| formula | symmetry | functional | heat of formation [eV/atom] |
|---|---|---|---|
| Zr$_{4}$NbN$_{4}$ | I4/m | PET-OMAD-S (machine-learned potential) | -1.73 |
| Eu3Mg4Y | P4/mmm | PBEsol | -0.10 |